According to r2SCAN molecular dynamics, the recoil ejection of HfBr from the surface of (001) face of monoclinic HfO₂, reconstructed while bare and then modified by replacing O with 2 Br at 2.8 per nm² (collective outward-normal kick to HfBr, 3 Hf-O and 1 Hf-Br surface bonds, Hf 2.47 Å below the highest atom, 1.06 nm² cell, 0 K) (remark: not checked against measurements) has an estimated asymptotic outward kinetic energy of HfBr₂O for an initial recoil energy of 16.43 eV of 2.02 eV and an estimated asymptotic outward kinetic energy of HfBrO for an initial recoil energy of 25.17 eV of 9.26 eV.